DFT results

Crystal & Space group & Theory & Magnetic moment per atom [μ_B/atom] \\
\hline
AlAsO4 & P3121 & r²SCAN & 0.00 \\
Rb5Ti4O6F9 & P-3m1, no. 164 & HSE06 & 0.00 \\
Li3Ta8Ru3Ir5Sn3Ge5 & R3m, no. 160 & r²SCAN & 0.00 \\
CsBa2La4Al3Ti2Ta2O22 & P4/mmm & r²SCAN & 0.00 \\